Compound & Case & Method & Remark & Shortest adsorbate–surface Cl–W distance (Cl of the adsorbate, W of the surface) [Å] & Shortest adsorbate–surface Zr–W distance (Zr of the adsorbate, W of the surface) [Å] & z(Zr, precursor) − z(top heavy atom, undisturbed layer) [Å] & net Bader charge of the adsorbed molecule [e] \\
\hline
bare W(110) & ZrCl4 adsorbed on a full inhibitor layer of (dimethylamino)trimethylsilane (bound by SiMe3(NMe2) → SiC5H14N* + ½ H2; 2.0 per nm²), 1.48 nm² cell & r2SCAN+rVV10 & the inhibitors move aside, over an unknown barrier & 2.54 & 2.64 & -2.5 & -1.06 \\